Crystal	System	Functional	Remark	Ionization energy (IE) of the surface toward which the polarization points [eV]	IP on the negative side of the polarization [eV]	EA (positive polar face) [eV]	Eea (negatively polarised face) [eV]	Calculated Eg (counting any surface states) [eV]
free-standing (001) slab of polar orthorhombic (Pca21) HfO2 with 6 cation layers	polar axis [001], substitutions of 2 Cl for one O, 1 per side per 26 Å², surfaces named by the polarization before relaxation	HSE06 on r²SCAN+rVV10 geometries	not checked against measurements; the film left that phase as it relaxed, and what it became depends on the search; the k-mesh can miss a band edge	8.54	8.66	3.53	3.65	5.01